First-principles data

splitting of chemisorbed SiF₃I into adsorbed SiF₂I and a fluorine adatom on Si-terminated WSi₂(112) with the tetragonal structure / harmonic transition-state theory on RPBE//rev-vdW-DF2 / base-10 logarithm of the per-site reverse rate constant in s⁻¹ at 300 °C and unit coverages -7.3 / log10 γ at 300 °C, γ = reaction probability per gas-surface collision -15.7